Simulation summary

Q: What does LAK on r2SCAN geometries give for an O atom (bonded to 3 In and 1 Zn; 3.06 Å from the defect) at interstitial H (charge +1; as a hydroxyl; nearest metals Ga at 2.5 Å, In at 2.7 Å, Ga at 2.9 Å, In at 3.1 Å and Zn at 3.1 Å) in amorphous InGaZnO4 generated with a cooling rate of 3 K/ps (remark: such values missed their lab check; a learned potential made the glass)?
A: The C_Q(¹⁷O) is -2.22 MHz.

Q: What does HSE06 at r2SCAN's lattice give for a H–Sr defect pair (H_i–Sr_Hf) in ferroelectric orthorhombic HfO2 (charge -3, C1 symmetry, local vibrational mode: the 2nd highest of 3)?
A: The harmonic vibrational frequency is 1293 cm^-1.

Task: estimate the LAK on r2SCAN geometries result for an O atom (bonded to 3 Ga at 1.84 to 1.91 Å) (the 3rd highest in coupling of 3 such) in amorphous In-Ga-Zn-O (In:Ga:Zn = 1:4:1) (defect-free, quenched sample 4) (remark: such values missed their lab check; a learned potential made the glass).
Answer: C_Q(¹⁷O) 3.65 MHz

Q: What does rev-vdW-DF2 give for Ir(CH2CHCH2)3* → Ir(CH2CHCH2)2(CH2CCH2)* + H* on Ir(111) precovered with 5.0 CH3C/nm² (1.61 nm² cell) (remark: this method missed its lab check on clean surfaces' barriers; the barrier may be too low, as DFT didn't follow the whole path; it binds differently on the clean surface; the clean surface's cell may differ in width)?
A: The ΔETS relative to the clean surface (gas-phase reference for both) is 0.77 eV.

Q: What does HSE06 ΔSCF on r2SCAN+rVV10 geometries give for a Cl atom (in Cl3Si; bonded to Si, and to Al of the surface; one of 2 alike) of the adsorbed product of the step SiCl3* → SiCl2* + Cl* (earlier: Si2Cl6 dissociates at its bond to SiCl3; SiCl3 = trichlorosilyl) on bare α-Al2O3(0001) (coverage 0.73 per nm²) (remark: not checked against measurements; the product may have lower forms)?
A: The ΔBE(Cl 2p3/2) vs. Cl bonded to Si in Si2Cl6(g) is -2.15 eV.

Q: What does r2SCAN+rVV10 give for the etch step CF4(g) → CF3 (on 1 C) + F (on 1 C) (CF4 breaking its C-F bond) on bare diamond(100)(2×1) in the symmetric-dimer configuration (1.01 nm² cell) (remark: its k-points omit Γ, so the gap may be too wide; r2SCAN+rVV10's magnetism here may be an artefact)?
A: The slab HOMO energy vs. vacuum before the reaction step is -5.95 eV and the position of the slab's lowest empty level prior to reaction, with the vacuum level set to zero is -4.12 eV.

Q: What does r2SCAN+rVV10 give for initially bare GaN(10-10), after replacing 2 N by 3 O at 1.0 places per nm² (0.99 nm² cell)?
A: The Q_Bader (mean, before modification) of surface Ga that ends up bonded to 2 added O is 1.60 e, the post-modification mean Bader charge of surface Ga bound to 2 added O is 1.78 e, the mean Ga–N back-bond length before modification, for back bonds that stay intact, surface Ga bonded to 2 of the added O is 1.926 Å and the ⟨d(Ga–N)⟩ of the intact back bonds after modification for surface Ga bonded to 2 of the added O atoms is 1.959 Å.

Task: estimate the TASK result for an O vacancy with added S near the interface of amorphous Al2O3 on β-Ga2O3(-201) (1.1 Å into the amorphous Al2O3 from interface 1) (remark: one site in one model; a metastable level in HSE06; the passivant doesn't stay bonded at the defect; includes a wider rearrangement of the stack; its depth differs with its charge; the same calculation in HSE06 missed its lab check).
Answer: (+6/+5) charge transition level above the VBM of β-Ga2O3 1.14 eV

Q: What does r2SCAN give for the 13 non-hydroxyl O atoms (those within 4 Å of the defect) at interstitial H (charge -1; as a hydroxyl; nearest metals In at 2.4 Å, Ga at 2.6 Å, In at 2.8 Å, Ga at 3.1 Å and Ga at 3.3 Å) in amorphous indium gallium oxide with an atomic In:Ga ratio of 1:1 (remark: not checked against measurements; a learned potential made the glass; metals trap two of the electrons, and in HSE06 such forms are almost never as stable as charge +1; without the cell's charged background, about 0.2 eV higher per unit of positive charge)?
A: The average initial-state O 1s BE shift vs. the same atoms in the defect-free cell is -0.07 eV.

Task: estimate the LAK on r2SCAN geometries result for an O atom (neighbours Zn at 2.05 Å (which has 4 O), In at 2.08 Å (4 O), In at 2.10 Å (6 O), In at 2.17 Å (5 O); 2.25 Å from the defect) at an O vacancy (charge +2; the missing O was bonded to 1 In and 3 Zn; nearest metals Zn at 1.9 Å, Zn at 2.4 Å, Zn at 2.4 Å, In at 2.6 Å and Zn at 3.1 Å) in amorphous In-Ga-Zn-O (In:Ga:Zn = 2:1:2) (remark: such values missed their lab check; a learned potential made the glass).
Answer: C_Q(¹⁷O) 2.17 MHz and ηQ 0.66

Task: estimate the dielectric-dependent range-separated hybrid r2SCAN result for In-substitutional Re in freestanding ML InSe (remark: such values missed their lab check).
Answer: ε(+/0) − Ev 1.22 eV, donor ionization energy (+/0) 1.96 eV, (+1/0) charge transition level relative to the vacuum level -5.72 eV, acceptor ionization energy (0/-) 2.49 eV, Ec − ε(0/-) 0.69 eV and (0/-1) charge transition level relative to the vacuum level -4.46 eV

Task: estimate the HISS result for a Pt-for-Zr substitution in m-ZrO2 (net spin 1 μB at charge -1 and 0 μB at charge -2, in a metastable form at charge -1) (remark: one charge is never the lowest (negative U)).
Answer: generalized coordinate change ΔQ, charge states -1/-2 2.98 amu^½ Å and max. atomic displacement, -1/-2 0.18 Å

Q: What does r2SCAN+rVV10 give for (001)-oriented polar orthorhombic Hf0.5Zr0.5O2 (space group Pca2_1) between short-circuited nitrogen-terminated TiN(111) electrodes (8 cation planes thick, ordered alloy, rock-salt TiN strained to fit the film, abrupt single-domain model, polarization counted from cubic fluorite, with 1 O added for each outermost cation at its top interface, polarized toward the top interface) (remark: not checked against measurements; an electrode reconstructed; an electrode reconstructed in the reference capacitor)?
A: The n-type Schottky barrier shift at the top interface with respect to the stoichiometric case is -2.00 eV.

Task: estimate the HSE06+D3(BJ)//r2SCAN+rVV10 result for a 2-atom Ru cluster on α-cristobalite SiO2(101) with 4.9 Cl per nm² (lowest form found, unreacted with the surface) (remark: the same calculation in r2SCAN+rVV10 missed its lab check; may include a change of the surface itself; rests on an intact structure that is metastable against reacting with the surface; the flat form may be barely stable, or a saddle; its magnetic state differs between methods).
Answer: energy gain per atom on clustering of isolated adatoms (positive if clustering is favorable) 0.62 eV and binding energy of one atom to the rest of the adsorbed cluster, relative to an isolated adatom (positive if bound) 1.24 eV

Task: estimate the LC-ωPBE-D3(BJ)/SMD//B3LYP-D4 result for Si-O bond breaking by HF(aq) in SiGe modeled as a SiH2(GeH3)-OH cluster (3 further explicit waters, etchant at 1 mol/L, associative path) (remark: this method missed its lab check).
Answer: G(reactant complex) − G(separated reactants) at 25 °C 21.4 kJ/mol, relative free energy ΔG of the adduct IM1 at 25 °C (separated reactants taken as zero) 57.4 kJ/mol, Gibbs free energy change from the separated reactants to the second intermediate, an adduct, at 25 °C 11.5 kJ/mol and ΔG of the product complex vs. separated reactants (25 °C) 13.8 kJ/mol

Task: estimate the PBEsol result for Mn at the coincidence interface of Ru(0001) with bcc Ta(110) (one solute atom per 0.76 nm², matched at 6:5 surface cells, rotated by 19.5°, Ta strained by 0.2% and -1.8%) (remark: the same calculation in r2SCAN missed its lab check; an idealized interface, with no sites tried inside the Ta; the conductor would break within itself first).
Answer: Rice-Wang change in work of separation per solute atom, solute on the Ru fracture surface (negative if embrittling) -0.04 eV

Task: estimate the r2SCAN result for layered hexagonal phase of ZnS with a magnesium cation fraction of 8.33%, constrained to stay flat (stress-free, one quasi-random Zn44Mg4S48 cell) (remark: not checked against measurements).
Answer: cell parameter a 3.961 Å and c-axis length 5.924 Å

Task: estimate the r2SCAN result for an added Cr atom in Nb2N in No. 162 (having taken the site of one N, which it pushed off).
Answer: Bader charge on Cr -0.69 e, local magnetic moment on Cr 0 μB, trace of the relaxation volume tensor 15.3 Å³, d_min(Cr-N) 2.15 Å and d_min(Cr-Nb) 2.35 Å

Q: What does ωB97M-V//ωB97X-D3(BJ) give for the abstraction reaction SnCl4 + GeH3 → SnCl3 + GeH3Cl in the gas phase (remark: this method missed its lab check on activation energies)?
A: The enthalpy of activation at 298 K (doublet pathway, from separated reactants) is 16.8 kJ/mol.

Q: What does HSE06 give for a B–B defect pair (B_C–B_C) in 3C-SiC in No. 216 (3C polytype, charge -1, spin 1/2, about C2v symmetry, nucleus: C with 4 Si at 1.88 to 1.91 Å, 3.11 Å from the atom with the most spin, mean of 2 alike)?
A: The ¹³C hyperfine A-tensor eigenvalue closest to zero is 14.3 MHz, the principal ¹³C hyperfine coupling constant of intermediate magnitude is 14.3 MHz, the principal ¹³C hyperfine coupling constant of largest magnitude is 29.3 MHz and the core contribution to A_iso(¹³C) is -5.23 MHz.

Q: What does LAK on r2SCAN geometries give for an In atom (bonded to 6 O; 2.95 Å from the defect) at interstitial H (charge -1; as a hydroxyl; nearest metals Zn at 2.4 Å, Zn at 2.5 Å, Zn at 2.5 Å, Zn at 2.6 Å and In at 3.0 Å) in amorphous indium zinc oxide with an atomic In:Zn ratio of 2:1 (remark: such values missed their lab check, which had only other elements; a learned potential made the glass; it may ionize in a larger cell; metals trap two of the electrons, and in HSE06 such forms are almost never as stable as charge +1)?
A: The ¹¹⁵In quadrupolar coupling constant C_Q is -258 MHz.

Task: estimate the ωB97X-D3(BJ) result for the first-order saddle point on the gas-phase protolysis pathway from SnHCl + H2 to SnH2 + HCl (singlet path).
Answer: length of the forming H–Cl bond 1.45 Å and Mayer bond order of the developing hydrogen–chlorine bond 0.59

Q: What does ωB97M-V/SMD//B3LYP-D4 with no outer waters give for aqueous [Sc(C10H12N2O8)(H2O)]⁻ (distorted pentagonal bipyramidal, singlet, ligand bound by 2 amine N and 4 carboxyl O; ligand, in any protonation state: ethylenediaminetetraacetate)?
A: The smallest Wiberg index between scandium and a coordinated carboxyl oxygen is 0.42, the Sc–O(ligand carboxyl) Wiberg bond order (max.) is 0.45, the lowest Sc–N_amine Wiberg bond index is 0.26, the max Sc–N(amine, ligand) WBI is 0.27 and the Sc–OH₂ bond order (Wiberg) is 0.34.

Task: estimate the PBEsol on r2SCAN+rVV10 geometries result for a wurtzite Al0.67Sc0.33N(0001) capacitor with short-circuited Mo(110) electrodes (8 cation planes thick, ordered alloy with zigzag chains of the rarer cation, bcc Mo strained to fit the film, abrupt single-domain model, with Al in place of all the outermost cations at its top interface, at the bottom electrode) (remark: the same calculation in r2SCAN+rVV10 missed its lab check; includes any change in the interface's bonding).
Answer: change in electron Schottky barrier height on polarization reversal (P away from minus toward the electrode) -0.49 eV